First-principles data

We ran r2SCAN+rVV10 on Rb2LiSrCl5 (Cmc21) and found that its calculated band gap is 5.70 eV. When BaEu2NiO5 (Immm) is calculated with HSE06, the calculated band gap is 1.47 eV. When IrTeI (P21/m) is calculated with HSE06, the calculated band gap is 1.38 eV. When BaZnO2 (barium zinc oxide) (Pnma) is calculated with HSE06, the calculated band gap is 3.93 eV. We ran HSE06 on Ni2CoTeO6 (R3) and found that its calculated band gap is 3.08 eV. When BaWN3 (C2/m) is calculated with HSE06, the calculated band gap is 2.04 eV. We ran r²SCAN on BaLa2Zn6 (P6/mmm) and found that its calculated band gap is 0.00 eV. When BaReO4Cl (Pmn21) is calculated with HSE06, the calculated band gap is 4.77 eV. We ran HSE06 on scheelite-type terbium chromate(V) (remark: 4f levels left out) and found that its calculated band gap is 2.15 eV. We ran r2SCAN+rVV10 on Ca2CeThAs4 (P2/m) and found that its calculated band gap is 0.65 eV. When Ca4C3S (P1) is calculated with HSE06, the calculated band gap is 0.23 eV. We ran r²SCAN on Ba2Ga5Al3 (Ibam) and found that its calculated band gap is 0.00 eV. When SmAu3Al7 (R-3c) is calculated with r²SCAN (remark: 4f levels left out), the calculated band gap is 0.00 eV. We ran HSE06 on Rb2CeCuF8 (P-1) and found that its calculated band gap is 3.14 eV. We ran r²SCAN on Mn3FeN (Cmmm) and found that its calculated band gap is 0.00 eV. We ran HSE06 on K2WF7 (C2/c) and found that its calculated band gap is 1.96 eV. We ran r²SCAN on Mg5PdIn4 (P4/mmm) and found that its calculated band gap is 0.00 eV. When La5Ga3 (P4/ncc) is calculated with r²SCAN, the calculated band gap is 0.00 eV. When V4InAl (P4/mmm) is calculated with r²SCAN, the calculated band gap is 0.00 eV. When CsTlCuCl6 (C2) is calculated with HSE06, the calculated band gap is 2.94 eV. When Ba4Nb2O9 (P63/m) is calculated with HSE06, the calculated band gap is 5.16 eV. When KAg5F8 (P1) is calculated with HSE06, the calculated band gap is 1.11 eV. When NaFe2F6 (P42nm) is calculated with HSE06, the calculated band gap is 1.61 eV. When C12H16O7 (P-1) is calculated with HSE06, the calculated band gap is 5.12 eV. When NaCmTe2 (R-3m) is calculated with HSE06, the calculated band gap is 1.85 eV. When SrMnSi2O6 (C2/c) is calculated with r2SCAN+U, the calculated band gap is 3.81 eV. We ran HSE06 on Rb2Y2PuS6 (C2/m) and found that its calculated band gap is 2.18 eV. When NaCmTiO4 (P4/nmm) is calculated with HSE06, the calculated band gap is 3.55 eV. When GaHfSbO6 (P42nm) is calculated with HSE06, the calculated band gap is 4.33 eV. We ran HSE06 on BaBi2US6 (R-3) and found that its calculated band gap is 2.37 eV. When BaSr5Ca2 (Pbam) is calculated with r²SCAN, the calculated band gap is 0.00 eV. We ran r²SCAN on Y4Ir3Cu (P4/mmm) and found that its calculated band gap is 0.00 eV.